First-principles data

HSE06-D3(BJ)//r2SCAN+rVV10 predicts that the reaction O-H* + GeF4 → O-GeF3* + HF (first ligand exchange) on α-cristobalite SiO2(101) surface with 4.9 single silanol groups/nm² (1.63 nm² cell) (remark: not checked against measurements) has a pre-reaction adsorption energy (negative = energetically favorable) of -0.53 eV and a reaction energy after byproduct desorption, relative to the separated reactants of -0.23 eV.

RPBE//r2SCAN+rVV10 predicts that the reaction AlCl3(g) → AlCl2* + Cl* (dissociative adsorption; AlCl2 goes to the N atom and Cl to the Al atom) at two bonded surface atoms (bare Al and bare N) on bare AlN(11-20) (1.07 nm² cell) (remark: not checked against measurements) has a pre-reaction adsorption energy (negative = energetically favorable) of -2.36 eV and a ΔE from reactants at infinite separation to product of -1.10 eV.

RPBE//r2SCAN+rVV10 gives the ligand transfer Cl* + SiI(CH3)3 → I* + SiCl(CH3)3, which hands I to a top Hf atom (originally bonded to 4 O and 3 Cl) on chlorinated monoclinic HfO2(-111), with 9.2 Cl per nm² (1.31 nm² cell) (remark: not checked against measurements; includes the strain of a crowded layer) an adsorption energy of the reactant in the initial state, negative when bound of 0.25 eV.

rev-vdW-DF2//r2SCAN+rVV10 predicts that the reaction O-H* + Sn(iPr)(NMe2)3 → O-Sn(iPr)(NMe2)2* + HNMe2 (first ligand exchange) on hydroxylated beta-Ga2O3 (010) surface with 5.8 terminal and 5.8 bridging OH groups per square nanometre (1.37 nm² cell) (remark: not checked against measurements) has a ΔE_ads before reaction (negative if bound) of -1.27 eV, a net reaction energy including product desorption, from separated reactants to separated products of -1.24 eV, a reaction energy from separated reactants to separated products, best site found of -1.08 eV, an energy change from separated reactants to products still adsorbed on the surface of -1.57 eV and a desorption energy of the gaseous product of 0.33 eV.

HSE06-D3(BJ)//r2SCAN+rVV10 with a ωB97M-V cluster correction gives the etch step (*Ge)(*GeH)2GeF + HF(g) → (*GeH)2GeF2 + *GeH (HF breaking the Ge-Ge back bond) on (110) surface of germanium with every outermost atom terminated by a single hydrogen atom (1.36 nm² cell) (remark: not checked against measurements) an energy of adsorption before reaction (negative = favourable) of -0.38 eV and an energy of the product state with respect to the non-interacting reactants of -0.01 eV.

HSE06-D3(BJ)//r2SCAN+rVV10 gives the etch step (*Si)(*SiH)2Si• + CCl4(g) → (*Si)(*SiH)2SiCl + CCl3(g) (the dangling bond taking Cl from CCl4) on (110) surface of silicon with every outermost atom terminated by a single hydrogen atom (1.25 nm² cell) (remark: not checked against measurements) an energy of adsorption before reaction (negative = favourable) of -0.42 eV, a reaction energy ΔE_r (free reactants → free products) of -1.39 eV, a relative energy of the adsorbed product state (separated reactants = 0) of -1.74 eV and a desorption energy of the gas-phase product of 0.34 eV.

HSE06-D3(BJ)//r2SCAN+rVV10 predicts that the reaction OH* + H2S → SH* + H2O (surface group's replacement) on hydroxylated anatase TiO2(001) with 4.7 terminal OH/nm² (1.28 nm² cell) (remark: not checked against measurements) has a ΔE_ads before reaction (negative if bound) of -0.51 eV, a net reaction energy including product desorption, from separated reactants to separated products of 0.51 eV, a reaction energy from separated reactants to separated products, best site found of 0.33 eV, an energy change from separated reactants to products still adsorbed on the surface of 0.04 eV and a desorption energy of the gaseous product of 0.47 eV.

HSE06-D3(BJ)//r2SCAN+rVV10 with a ωB97M-V cluster correction gives the etch step (*N)2(*NH)SiF + FNO(g) → (*N)2SiF2 + *NH(NO) (FNO breaking the Si-N back bond (to *NH)) on β-Si3N4(0001) with 6.0 F and 6.0 NH per nm² (1.50 nm² cell) (remark: not checked against measurements) an energy of adsorption before reaction (negative = favourable) of -0.26 eV and an energy of the product state with respect to the non-interacting reactants of 0.79 eV.